Cu₂La₈Ru (#12)
functional: r²SCAN
average net Bader charge per La atom: 0.66 e
average net Bader charge per Ru atom: -2.03 e
average net Bader charge per Cu atom: -1.61 e

iron distannide (#70)
functional: r²SCAN
Drude plasma frequency: 4.73 eV
rms Fermi velocity ⟨v_F²⟩^(1/2): 6.41 ×10⁵ m/s
ρλ: 16.8 ×10⁻¹⁶ Ω m²
minimum plasma frequency: 4.41 eV
ħω_p (max): 4.93 eV
figure of merit ρλ along the optimal transport axis: 15.1 ×10⁻¹⁶ Ω m²

Pt₂ScY (#38)
functional: r²SCAN
wavelength of the dip in R(λ): 700 nm
dip reflectivity R_dip: 44 %

Al₂Au₈Si (#71)
functional: r²SCAN
principal EFG component Vzz at the Al site: -1.88 ×10²¹ V/m²
EFG asymmetry (Al): 0.06
magnitude of e²qQ/h at the Al site: 6.68 MHz
highest nuclear quadrupole resonance frequency of aluminum: 2.00 MHz
principal EFG component Vzz at the Si site: 2.74 ×10²¹ V/m²
EFG asymmetry (Si): 0.54

Zr8Co3Au (C222)
functional: r²SCAN
Zr 4d partial density of states at the Fermi level per eV per Zr atom: 1.14
Co 3d partial density of states at the Fermi level per eV per Co atom: 0.80
Au 5d partial density of states at the Fermi level per eV per Au atom: 0.096

C11H16Cl3N3OV (P21)
functional: r²SCAN+rVV10
spin splitting between the valence band edges: 1.09 eV
fully spin-polarised energy range at the bottom of the conduction band: 0.36 eV

CGd₂I₂ (#164)
functional: r²SCAN+rVV10
me* (∥ ab): 0.42 mₑ
electron effective mass along [001]: 4.0 mₑ

CuRbTe₄Y₂ (#63)
functional: r²SCAN+rVV10
Rb 4p orbital occupancy per atom: 6.0
rubidium 4p band centre (filled states only, valence band top at zero): -11.28 eV
Y 4d orbital occupancy per atom: 1.9
Cu 3d orbital occupancy per atom: 9.8
copper 3d band centre (filled states only, valence band top at zero): -2.15 eV
Te 5s orbital occupancy per atom: 1.7

Al₄Ba₃Zn₄ (#217)
functional: r²SCAN
Drude plasma frequency: 3.48 eV
rms Fermi velocity ⟨v_F²⟩^(1/2): 4.93 ×10⁵ m/s
ρλ: 21.1 ×10⁻¹⁶ Ω m²

CoSn₂Y₂ (#12)
functional: r²SCAN
normalized volume derivative of the magnetic moment, (V/M)(dM/dV): 1.69
bulk modulus: 76.3 GPa

Sc8GeAs3Te4 (R-3m)
functional: r²SCAN
abs. cross section per particle volume (small sphere in water, 400–700 nm): 12 μm²/μm³
abs. cross section per particle volume (small sphere in water, 700–1350 nm): 6.9 μm²/μm³

Ag3RuBr6Cl2 (C2/m)
functional: r²SCAN+rVV10
E_f: -0.44 eV atom⁻¹

cuprous sulfide (#224)
functional: r²SCAN shifted to the HSE06 gap
refractive index extrapolated to infinite wavelength: 2.47
ε_inf: 6.11
optical constant n at 589 nm: 2.69
direct optical absorption onset E_onset at 1 μm⁻¹: 2.65 eV
computed absorption onset energy minus bandgap: 0.00 eV
direct optical absorption onset E_onset at 10 μm⁻¹: 2.86 eV

N₃PSr₂ (#64)
functional: r²SCAN
average electron effective mass: 0.56 mₑ

Cu₃Ga₄La₂Zn (#115)
functional: r²SCAN
DOS at the Fermi level: 0.49 per eV per atom

FeNi₄Pt (#65)
functional: r²SCAN
cell volume per atom: 11.7 Å^3/atom

Ni₃PtZr₄ (#25)
functional: r²SCAN
ε′(633 nm): 0.25
Im(ε) at 633 nm: 20

LiPa₃Rb₄S₈ (#166)
functional: r²SCAN+rVV10
absolute local spin moment on Pa including SOC: 0.93 μB
total spin magnetization with SOC: 3.75 μB per formula unit

Ca2YbCu2O4Br2 (I4/mmm)
functional: r²SCAN+U+rVV10
magnitude of e²qQ/h at the Cu site: 17.2 MHz
highest nuclear quadrupole resonance frequency of copper: 8.61 MHz
principal EFG component Vzz at the O site: 7.26 ×10²¹ V/m²
EFG asymmetry (O): 0.17
magnitude of e²qQ/h at the O site: 4.49 MHz
highest nuclear quadrupole resonance frequency of oxygen: 1.34 MHz

CoGa₃ (#63)
functional: r²SCAN
mean Co spin magnetic moment including the spin polarization it induces: 0.52 μB

C₅H₂F₂N₂O₃ (#14)
functional: r²SCAN+rVV10
computed direct band gap: 2.39 eV

Fe₅P₄Ti₃ (#6)
functional: r²SCAN
average net Bader charge per Ti atom: 1.43 e
average net Bader charge per Fe atom: 0.17 e
average net Bader charge per P atom: -1.29 e

KIO4 (I41/a)
functional: r²SCAN
second-order elastic constant C11: 42.4 GPa
second-order elastic constant C12: 20.5 GPa
second-order elastic constant C13: 16.7 GPa
second-order elastic constant C33: 41.8 GPa
second-order elastic constant C44: 15.9 GPa
second-order elastic constant C66: 18.3 GPa

AlBi₂NiO₆ (#146)
functional: r²SCAN+U shifted to the HSE06 gap
n(E ⊥ c) at 589 nm: 1.88
n (E ∥ c, λ = 589 nm): 2.29